Mg3IrAl3Ge2 (P-62m)
functional: r2SCAN
ε_2 at 0.5 eV excluding the intraband (Drude) term: 8.1
ε_2 at 0.75 eV excluding the intraband (Drude) term: 8.4
ε_2 at 1 eV excluding the intraband (Drude) term: 18
ε_2 at 1.25 eV excluding the intraband (Drude) term: 20
ε_2 at 1.5 eV excluding the intraband (Drude) term: 13
ε_2 at 2 eV excluding the intraband (Drude) term: 18

NbB2 (I41/amd)
functional: r2SCAN
ε_2 at 0.5 eV excluding the intraband (Drude) term: 68
ε_2 at 0.75 eV excluding the intraband (Drude) term: 58
ε_2 at 1 eV excluding the intraband (Drude) term: 46
ε_2 at 1.25 eV excluding the intraband (Drude) term: 38
ε_2 at 1.5 eV excluding the intraband (Drude) term: 30
ε_2 at 2 eV excluding the intraband (Drude) term: 13

Cr4InAlC2 (P-6m2)
functional: r2SCAN
ε_2 at 0.5 eV excluding the intraband (Drude) term: 27
ε_2 at 0.75 eV excluding the intraband (Drude) term: 34
ε_2 at 1 eV excluding the intraband (Drude) term: 37
ε_2 at 1.25 eV excluding the intraband (Drude) term: 32
ε_2 at 1.5 eV excluding the intraband (Drude) term: 25
ε_2 at 2 eV excluding the intraband (Drude) term: 24

Nb3Mo2Ru (Cmmm)
functional: r2SCAN
ε_2 at 0.5 eV excluding the intraband (Drude) term: 69
ε_2 at 0.75 eV excluding the intraband (Drude) term: 39
ε_2 at 1 eV excluding the intraband (Drude) term: 35
ε_2 at 1.25 eV excluding the intraband (Drude) term: 43
ε_2 at 1.5 eV excluding the intraband (Drude) term: 54
ε_2 at 2 eV excluding the intraband (Drude) term: 33

Ac4Bi2N2S (C2/m)
functional: r2SCAN+rVV10
ε_2 at 3 eV excluding the intraband (Drude) term: 9.9
ε_2 at 5 eV excluding the intraband (Drude) term: 8.5

Ti4C2O (C2/m)
functional: r2SCAN
ε_2 at 0.5 eV excluding the intraband (Drude) term: 38
ε_2 at 0.75 eV excluding the intraband (Drude) term: 29
ε_2 at 1 eV excluding the intraband (Drude) term: 25
ε_2 at 1.25 eV excluding the intraband (Drude) term: 28
ε_2 at 1.5 eV excluding the intraband (Drude) term: 26
ε_2 at 2 eV excluding the intraband (Drude) term: 18

SrLaPt2Ga2 (P-3m1)
functional: r2SCAN
ε_2 at 3 eV excluding the intraband (Drude) term: 6.5
ε_2 at 5 eV excluding the intraband (Drude) term: 4.7

Ag5Se2F (Cm)
functional: r2SCAN
ε_2 at 0.5 eV excluding the intraband (Drude) term: 5.2
ε_2 at 0.75 eV excluding the intraband (Drude) term: 5.6
ε_2 at 1 eV excluding the intraband (Drude) term: 11
ε_2 at 1.25 eV excluding the intraband (Drude) term: 9.9
ε_2 at 1.5 eV excluding the intraband (Drude) term: 8.4
ε_2 at 2 eV excluding the intraband (Drude) term: 8.7

Pd3RhTe6 (R3)
functional: r2SCAN
ε_2 at 3 eV excluding the intraband (Drude) term: 10
ε_2 at 5 eV excluding the intraband (Drude) term: 4.3

ScHfB4 (Immm)
functional: r2SCAN
ε_2 at 0.5 eV excluding the intraband (Drude) term: 11
ε_2 at 0.75 eV excluding the intraband (Drude) term: 18
ε_2 at 1 eV excluding the intraband (Drude) term: 8.9
ε_2 at 1.25 eV excluding the intraband (Drude) term: 3.9
ε_2 at 1.5 eV excluding the intraband (Drude) term: 3.4
ε_2 at 2 eV excluding the intraband (Drude) term: 9.6

SrNiCu (P-6m2)
functional: r2SCAN
ε_2 at 0.5 eV excluding the intraband (Drude) term: 7.8
ε_2 at 0.75 eV excluding the intraband (Drude) term: 17
ε_2 at 1 eV excluding the intraband (Drude) term: 18
ε_2 at 1.25 eV excluding the intraband (Drude) term: 16
ε_2 at 1.5 eV excluding the intraband (Drude) term: 18
ε_2 at 2 eV excluding the intraband (Drude) term: 15

Ti3MnPd2Al3 (P-62m)
functional: r2SCAN
ε_2 at 3 eV excluding the intraband (Drude) term: 17
ε_2 at 5 eV excluding the intraband (Drude) term: 9.4

Sc4AgZn3 (P4/mmm)
functional: r2SCAN
ε_2 at 3 eV excluding the intraband (Drude) term: 9.9
ε_2 at 5 eV excluding the intraband (Drude) term: 7.8

Ca3Rh9Sn3Si2 (P-62m)
functional: r2SCAN
ε_2 at 3 eV excluding the intraband (Drude) term: 9.8
ε_2 at 5 eV excluding the intraband (Drude) term: 8.0

Ba2Rh2SnSi (P4mm)
functional: r2SCAN+rVV10
ε_2 at 3 eV excluding the intraband (Drude) term: 9.3
ε_2 at 5 eV excluding the intraband (Drude) term: 4.3

CaHfCu10 (Pmmm)
functional: r2SCAN
ε_2 at 0.5 eV excluding the intraband (Drude) term: 114
ε_2 at 0.75 eV excluding the intraband (Drude) term: 67
ε_2 at 1 eV excluding the intraband (Drude) term: 38
ε_2 at 1.25 eV excluding the intraband (Drude) term: 20
ε_2 at 1.5 eV excluding the intraband (Drude) term: 14
ε_2 at 2 eV excluding the intraband (Drude) term: 11